Simulation summary

| formula | space group | system | theory | remark | result | lab value |
|---|---|---|---|---|---|---|
| ZrHf2SSe5 | Cm | - | PET-OMAD-S+D3(BJ) (machine-learned potential) | - | ΔHf -1.37 eV atom⁻¹ | - |
| GaAs | P6_3/mmc | - | GGA-PBE | - | calculated band-gap energy 0.00 eV | GaAs (F-43m): band gap 1.43 eV (bulk) |
| HfPtSSe3 | Pm | sheet, 1 layer | PBE+D3(BJ) | doubtful | ionization potential (IP) 5.33 eV | - |
| ordered PbZr0.5Ti0.5O3 | Pmm2 | - | GGA-PBE | - | theoretical density 7.521 g/cm3; average nearest-neighbor distance 2.044 Å; unit-cell edge length a 4.035 Å; cell length b 7.987 Å; average distance from Pb to its 12 nearest neighbors 2.963 Å | - |
| Ga3PSb2 | Imm2 | (100) surface, 4.2 Å slab | r²SCAN | - | average nearest-neighbor distance 2.406 Å; distance between the top and bottom atomic planes of the slab 2.903 Å; shortest nearest-neighbor distance 2.291 Å | - |
| Ga4In2As5P | Cm | - | GGA-PBEsol | - | ΔHf -0.27 eV atom⁻¹ | - |
| In2GaScO6 | R3 | - | GGA-PBE | doubtful: it includes the strain energy of another functional's geometry | ΔHf -2.07 eV atom⁻¹ | - |
| HfTaNb2N4 | P3m1 | (11-20) surface, 7.5 Å film | GGA-PBE | - | average nearest-neighbor distance 2.108 Å; distance between the top and bottom atomic planes of the slab 6.134 Å; shortest nearest-neighbor distance 1.985 Å | - |
| SnZrSe4 | P2/m | P incorporated on the Se sublattice (next to 2 Sn and 1 Zr), 1 in every 16 substituted | r²SCAN | - | DOS near EF (about ±0.4 eV) 0.226 states/eV per atom | - |
| Al3Ga2InAs6 | Cm | - | r²SCAN | - | ΔHf -0.51 eV atom⁻¹ | - |
| Janus SnSSe | - | nanosheet, 3-layer slab | PBE+D3(BJ) | - | average nearest-neighbor distance 2.642 Å; thickness between the outermost atoms 14.97 Å; average interlayer distance d 5.946 Å | - |
| SnSi3 | P-4m2 | Bi substituting for Sn, 10% Bi | TPSS | - | calculated HOMO-LUMO gap 0.000 eV | - |
| 1T-PtTe2 | - | (10-10) surface, 3.5 Å slab | GGA-PBE | - | average nearest-neighbor distance 2.649 Å; distance between the top and bottom atomic planes of the slab 1.619 Å; shortest nearest-neighbor distance 2.649 Å | - |
| Ti3O2 | R-3c | (10-11) surface, 8.4 Å slab | PBE+D2 | doubtful: it includes the strain energy of another functional's geometry | surface energy per unit area 2.11 J m⁻² | - |
| Hf4Al2CN | P-3m1 | (11-20) surface, 6.4 Å film | GGA-PBEsol | - | average nearest-neighbor distance 2.269 Å; distance between the top and bottom atomic planes of the slab 4.774 Å; shortest nearest-neighbor distance 2.064 Å | - |
| Ir3Pt | P63/mmc | (0001) surface, 4.5 Å film | GGA-PBEsol | - | average nearest-neighbor distance 2.649 Å; distance between the top and bottom atomic planes of the slab 2.402 Å; shortest nearest-neighbor distance 2.624 Å | - |